RPBE//r2SCAN+rVV10 gives the ligand transfer F* + AlCl(CH3)2 → Cl* + AlF(CH3)2, which hands Cl to a top Al atom (originally bonded to 5 F; already with 2 Cl in place of as many F) on α-AlF$_{3}$(01-12) (CN = 5 site) (1.92 nm² supercell) (remark: not checked against measurements; other bonds change too) a reaction energy (from the separated reactants to the adsorbed products, before desorption) of 1.05 eV. DFT-r2SCAN gives an O atom (bonded to 2 In, 1 Ga and 1 Zn; 3.85 Å from the defect) at interstitial H (charge +1; as a hydroxyl; nearest metals In at 2.5 Å, In at 2.6 Å, In at 2.6 Å, In at 2.7 Å and Ga at 2.8 Å) in amorphous 4:1:1 indium-gallium-zinc oxide (remark: not checked against measurements; a learned potential made the glass; without the cell's charged background, about 0.2 eV higher per unit of positive charge; with the core hole its sign may differ) an initial-state O 1s binding-energy shift (relative to its element's mean in the defect-free film) of 0.04 eV and an initial-state O 1s binding-energy shift (relative to the same atom without the defect) of -0.03 eV. r2SCAN ΔSCF on r2SCAN+rVV10 geometries predicts that a surface Ni atom (bonded to 9 Ni, and to Mo of the adsorbate; 0.2 Å below the adsorbate-free surface's top heavy atom) beside the adsorbed product of the step MoCl5 → MoCl4* + Cl* on bare (111)-oriented nickel surface (θ = 1.20 nm⁻²) (remark: its lab check passed, but had no case like this; its calibration, in a metal, may not carry over; the product may have lower forms; about the mean of a spin-split line) has a core-level Ni 2p3/2 binding energy (from the Fermi level, calibrated to one measured line) of 852.43 eV. binary-encounter-Bethe (BEB) theory on G0W0 levels//ωB97X-D3(BJ) gives gaseous Nb(NtBu)Cl2 (name: (tert-butylimido)dichloroniobium) (remark: not checked against measurements) a total electron-impact ionization cross section at 70 eV of 25.4 Å², a total electron-impact ionization cross section at 100 eV of 24.5 Å², a total electron-impact ionization cross section at 200 eV of 19.2 Å², a total electron-impact ionization cross section at 500 eV of 11.2 Å² and a total electron-impact ionization cross section at 1000 eV of 6.73 Å². transition-state theory on HSE06-D3(BJ)//r2SCAN+rVV10 gives the etch step CCl4(g) → CCl3 (near the surface, with no covalent bond to it) + Cl (on 1 Sn), where the CCl3 is held as a cation (CCl4 breaking its C-Cl bond) on bare rutile SnO2(110) (1.29 nm² cell) (remark: not checked against measurements; sensitive to the slab's thickness) a log10 of the rate of crossing the barrier in s⁻¹ (from the gas at 1 Torr, per free site, 250 °C) of 4.3, a log10 of the rate of crossing the barrier in s⁻¹ (from the gas at 1 Torr, per free site, 600 °C) of 3.3, a log10 of the rate constant of crossing the barrier in s⁻¹ (from the adsorbed state, 25 °C) of 2.9, a log10 of the rate constant of crossing the barrier in s⁻¹ (from the adsorbed state, 250 °C) of 7.1 and a log10 of the rate constant of crossing the barrier in s⁻¹ (from the adsorbed state, 600 °C) of 9.3. DFT (LDA) gives Mg-substituted wurtzite AlN, 18.8% on cation sites, with 6.25% of N sites vacant to compensate (zero stress, single Al$_{39}$Mg$_{9}$N$_{45}$ SQS, lowest-energy unconstrained switching path found, 48 f.u. reversed) (remark: not checked against measurements) a switching barrier of 70.9 meV per formula unit. r2SCAN ΔSCF on r2SCAN+rVV10 geometries gives a surface Co atom (bonded to 9 Co, and to C of the adsorbate; 0.1 Å above the adsorbate-free surface's top heavy atom; one of 3 alike) beside intact adsorbed CO on bare (0001)-oriented cobalt surface (θ = 1.19 nm⁻²) (remark: its calibration, in a metal, may not carry over; about the mean of a spin-split line) a core-level Co 2p3/2 binding energy (from the Fermi level, calibrated to one measured line) of 778.33 eV. DFT-r2SCAN gives a Ga atom (bonded to 4 O; 2.90 Å from the defect) at interstitial H (charge -1; as a hydroxyl; nearest metals Ga at 2.4 Å, Ga at 2.4 Å, In at 2.8 Å, Ga at 2.9 Å and Ga at 3.0 Å) in amorphous 1:2:1 indium-gallium-zinc oxide (remark: such values missed their lab check; a learned potential made the glass; it may ionize in a larger cell; metals trap two of the electrons, and in HSE06 such forms are almost never as stable as charge +1; includes a lasting rearrangement of the glass) a quadrupole coupling C_Q of ⁷¹Ga of 21.4 MHz and a field-gradient asymmetry η of 0.61.